First-principles data

## cubic diamond (carbon), Be$_{C}$-Al$_{C}$ pair, charge +1, spin 1, about C3v symmetry, nucleus: Al with 1 Be at 1.94 Å and 6 C at 1.96 to 2.14 Å, part of the defect, 1.96 Å from the atom with the most spin
DFT-HSE06 results
remark: the isotropic part lacks core polarization
isotropic component of the aluminum-27 hyperfine interaction: -73.5 MHz
²⁷Al anisotropic hyperfine constant b (A∥ = a + 2b): -5.21 MHz

## wurtzite aluminum nitride, Ca$_{Al}$-B$_{Al}$ pair, charge +1, spin 1, about C1 symmetry, nucleus: Al with 4 N at 1.87 to 1.90 Å, 4.31 Å from the atom with the most spin
PBEsol on HSE06 geometries results
remark: the isotropic part lacks core polarization
isotropic component of the aluminum-27 hyperfine interaction: -9.90 MHz
²⁷Al anisotropic hyperfine constant b (A∥ = a + 2b): 0.30 MHz

## α-alumina, N$_{O}$-Cl$_{O}$ pair, charge +1, spin 1/2, about C1 symmetry, nucleus: Al with 5 O at 1.85 to 2.00 Å and 1 N at 1.91 Å, 1.91 Å from the atom with the most spin
DFT-HSE06 results
remark: the isotropic part lacks core polarization
isotropic component of the aluminum-27 hyperfine interaction: -22.0 MHz
²⁷Al anisotropic hyperfine constant b (A∥ = a + 2b): 1.81 MHz

## rutile tin dioxide (P4$_{2}$/mnm), In$_{Sn}$-Al$_{Sn}$ pair, charge -1, spin 1/2, about Cs symmetry, nucleus: Al with 6 O at 1.86 to 2.06 Å, part of the defect, 2.06 Å from the atom with the most spin
DFT-HSE06 results
remark: the isotropic part lacks core polarization
isotropic component of the aluminum-27 hyperfine interaction: -14.3 MHz
²⁷Al anisotropic hyperfine constant b (A∥ = a + 2b): 1.00 MHz

## cubic Y2O3 (Ia-3), Al on Y's site next to interstitial H, charge 0, spin 1/2, on the Y site with 6 O at a mean 2.28 Å, about C1 symmetry, nucleus: Al with 4 O at 1.85 to 1.89 Å, part of the defect, 4.0 Å from the atom with the most spin
r2SCAN on HSE06 geometries results
remark: this charge is never the stable one; the isotropic part lacks core polarization
isotropic component of the aluminum-27 hyperfine interaction: -0.42 MHz
²⁷Al anisotropic hyperfine constant b (A∥ = a + 2b): 0.34 MHz

## 4H-silicon carbide (P6$_{3}$mc), Mg$_{Si}$-Al$_{Si}$ pair, 4H polytype, charge 0, spin 3/2, on the hexagonal site of Si and the quasi-cubic site of Si, about Cs symmetry, nucleus: Al with 4 C at 1.96 to 1.99 Å, part of the defect, 1.96 Å from the atom with the most spin
DD-PBE0 on HSE06 geometries results
remark: the isotropic part lacks core polarization
isotropic component of the aluminum-27 hyperfine interaction: -8.33 MHz
²⁷Al anisotropic hyperfine constant b (A∥ = a + 2b): 1.11 MHz